* Al1 As8 Ga7 (F-43m, #216), Mn_{Al}, ordered phase of the alloy: r2SCAN with HSE06 band edges (remark: a further charge may be stable; this method missed its lab check) highest thermodynamically stable charge state 0.00 e, lowest stable charge state -1 e
* 2H-MoTe2 (P63/mmc), Na on Mo's site: r2SCAN+rVV10 with HSE06 band edges (remark: a charge may not be stable; a further charge may be stable) highest thermodynamically stable charge state 1 e
* Al1 Ga3 P4 (P-43m, #215), Sn_{Ga}, ordered phase of the alloy: HSE (remark: a further charge may be stable; this method missed its lab check) highest thermodynamically stable charge state 1 e, lowest stable charge state 0.00 e
* cubic La2O3 (Ia-3, #206), Ti_{i}: r2SCAN with HSE06 band edges (remark: a lower state may be missing; a further charge may be stable) highest thermodynamically stable charge state 4 e, lowest stable charge state 0.00 e